{"formula": "amorphous In-Ga-Zn oxide (In:Ga:Zn = 2:1:2)", "case": "In atom (bonded to 5 O; 3.25 Å from the defect) at an O vacancy (charge 0; the missing O was bonded to 3 In; nearest metals In at 1.8 Å, In at 1.9 Å, In at 2.5 Å, In at 3.2 Å and Zn at 3.5 Å)", "xc": "LAK on r²SCAN geometries", "remark": "such values missed their lab check, which had only other elements; a learned potential made the glass", "quadrupole coupling C_Q of ¹¹⁵In [MHz]": 176}
{"formula": "Ta", "sg": "Im-3m", "case": "interstitial H", "xc": "DFT (r2SCAN)", "relaxation volume (216-site supercell) [Å³]": 2.9, "distance from the defect atom to the nearest Ta atom [Å]": 1.91, "Bader charge of the H defect atom [e]": -0.73}
{"formula": "CuAu-I ordered InGaAs2", "sg": "P-4m2", "case": "vacancy of Ga, In and Ga in alternate (001) planes (the real alloy is mostly random), charge -3, atom: In with 4 As at 2.59 to 2.66 Å, 4.1 Å from the defect", "xc": "r²SCAN ΔSCF", "remark": "such values missed their lab check, which had only other elements; one k-point can split like atoms by about 0.3 eV", "core-level In 3d binding-energy shift (relative to the perfect crystal) [eV]": -0.74, "initial-state part of the In 3d shift (relative to the perfect crystal) [eV]": -0.73, "final-state (screening) part of the In 3d shift (relative to the perfect crystal) [eV]": -0.01}
{"formula": "layer of adsorbed NO on aluminum-terminated RuAl (100)", "case": "surface cell area 1.07 nm²", "xc": "rev-vdW-DF2", "remark": "not checked against measurements; the surface itself rearranges; at best metastable in rev-vdW-DF2; the program warned about an electronic state", "mean adsorption energy per adsorbate (negative if bound) (12.1 per nm²) [eV]": -2.39}
{"formula": "Cu", "sg": "Fm-3m", "case": "Hf on Cu's site at the coherent twin boundary on (111)", "xc": "RPBE on r²SCAN geometries", "remark": "not checked against measurements", "segregation energy (on the site nearest the fault plane, negative if bound) [eV]": 0.003, "segregation energy (on the lowest site near the fault, negative if bound) [eV]": -0.019}
{"formula": "gaseous La(hfac)3", "case": "hfac: hexafluoroacetylacetonato", "xc": "PBE0-D3(BJ)", "dipole moment [D]": 0.01, "HOMO energy [eV]": -8.27, "theoretical HOMO-LUMO gap [eV]": 5.01, "zero-point energy [kJ/mol]": 524.7, "standard entropy at 298 K [J/(mol K)]": 995, "harmonic wavenumber of the strongest infrared band [cm-1]": 1698}
{"formula": "an isolated pair of neutral Zn and Mo atoms", "case": "lowest electronic state found, relative to the separate atoms", "xc": "scalar-relativistic CCSD(T)", "remark": "not checked against measurements", "interaction energy (2.2 Å apart) [eV]": 0.712, "interaction energy (2.4 Å apart) [eV]": 0.034, "interaction energy (2.6 Å apart) [eV]": -0.222}
{"formula": "oxygen interstitial in the subsurface region of TaSi2(10-12) (Si-terminated)", "case": "most stable subsurface site within 2.15 Å of the surface, 1.0 O per nm²", "xc": "RPBE on rescaled rev-vdW-DF2 geometries", "remark": "the same calculation in rev-vdW-DF2 missed its lab check on pure metals", "absorption energy (O taken from gaseous H2O minus H2, negative if exothermic) [eV]": 1.42, "energy relative to O on the surface [eV]": 2.50}
{"formula": "tetragonal (P42/nmc) HfO2 with Gd on 3.12% of the cation sites and Nb on 3.12% of the cation sites", "case": "stress-free, one quasi-random Hf30GdNbO64 cell", "xc": "HSE06 on r²SCAN+rVV10 geometries", "remark": "not checked against measurements; 4f levels left out", "theoretical band gap (counting any defect levels) [eV]": 4.97}
{"formula": "pair of neutral V and Ru atoms in vacuum", "case": "lowest-energy state found, zero impact parameter, as a function of c.m. collision energy", "xc": "scalar-relativistic PBE0", "remark": "not checked against measurements", "distance of closest approach (at 1000 eV) [Å]": 0.591, "distance of closest approach (at 3000 eV) [Å]": 0.4086}
{"formula": "a-Si3N4 with 4.3 NH2/nm² and 4.3 NH/nm²", "case": "tetrakis(dimethylamido)hafnium adsorbed on a full inhibitor layer of 2,2,6,6-tetramethyl-3,5-heptanedione (enol) (bound by Hthd + NH2* → C11H19O2* + NH3; 1.7 per nm²), less one molecule per cell,, 1.16 nm² supercell", "xc": "transition-state theory on optB88-vdW//r²SCAN+rVV10", "remark": "not checked against measurements; one patch of a glass that a learned potential made; the reference layer relaxed to a lower form; the slab has a lower form; with estimated vibrations", "Arrhenius activation energy of molecular desorption (250 °C) [eV]": 1.25, "log10 of the rate constant of molecular desorption in s⁻¹ (150 °C)": 4.2, "log10 of the rate constant of molecular desorption in s⁻¹ (250 °C)": 7.0, "log10 of the rate constant of molecular desorption in s⁻¹ (350 °C)": 9.0}
{"formula": "NbAl3", "sg": "I4/mmm", "case": "O trapped at a vacancy of Nb, O next to 4 Al, including the vacancy's formation, O taken from O2 gas, removed Nb referred to the pure element", "xc": "r²SCAN+rVV10 on rescaled r²SCAN geometries", "remark": "not checked against measurements", "solution energy (without zero-point energy) [eV]": -0.81, "solution energy (with zero-point energy from r2SCAN) [eV]": -0.80}
{"formula": "gallium arsenide GaAs", "sg": "F-43m", "case": "ordered alloy formed by replacing 1 out of every 4 As atoms with P, neutral Ga4As3P supercell, space group P-43m, (111)[11-2] shear, all other stress components relaxed", "xc": "DFT (PBEsol)", "true shear stress (at 21% shear strain) [GPa]": 5.04, "true shear stress (at 24.5% shear strain) [GPa]": 5.27, "true shear stress (at 28% shear strain) [GPa]": 5.34, "true shear stress (at 31.5% shear strain) [GPa]": 5.18}
{"formula": "the reaction CH2CHC* → CHCHC* + H* on Al/Sc-terminated Al3Sc(111)", "xc": "rev-vdW-DF2", "remark": "not checked against measurements", "reaction energy (each species adsorbed separately) [eV]": -0.19}
{"formula": "amorphous ternary oxide containing gallium and zinc in a mole ratio of 5 to 1", "case": "O vacancy (charge +1; the missing O was bonded to 3 Ga; nearest metals Ga at 1.8 Å, Ga at 2.0 Å, Ga at 2.3 Å, Ga at 3.2 Å and Ga at 3.7 Å)", "xc": "hybrid DFT (HSE06)", "remark": "not checked against measurements; a learned potential made the glass", "energy relative to the mean of the two neighbouring charge states (positive if this form is never stable) [eV]": 1.00}
{"formula": "gas-phase EI fragmentation pathway CoBr(CO) + e⁻ → Co(CO) + Br⁺ + 2e⁻", "xc": "r²SCAN-D4//ωB97X-D3(BJ)", "remark": "not checked against measurements", "thermochemical threshold energy at 0 K [eV]": 15.95}